First-principles data

## a-InGaZnO4:O_i, at a site where it rests at charge 0 as a peroxide ion, with O bonded to In at 2.22 Å, and O bonded to Ga at 1.92 Å, Ga at 2.08 Å, In at 2.39 Å
DFT-HSE06 results
remark: a learned potential made the glass; not checked against measurements, and a related check on crystals missed; a single hole may be bound too weakly; one site in one model; includes a lasting rearrangement of the glass
E_CBM - E(0/-1): 1.08 eV
E_CBM - E(-1/-2): 1.33 eV
E(0/-1) - E_VBM: 1.57 eV
E(-1/-2) - E_VBM: 1.32 eV

## amorphous SiO2 with 4.1 OH per nm², reaction O-H* + AlMe2(OiPr) → O-AlMe(OiPr)* + CH4 (AlMe2(OiPr) = isopropoxodimethylaluminium) at a full inhibitor layer of (dimethylamino)trimethylsilane (bound by SiMe3(NMe2) + H* → SiC3H9* + C2H7N; 2.8 per nm²), less one molecule per cell,, 1.45 nm² cell
ωB97M-V//r2SCAN+rVV10 results
remark: not checked against measurements; one patch of a glass that a learned potential made; the separated products may be too high; the slab has a lower form
ΔE, separated reactants → separated products: -2.05 eV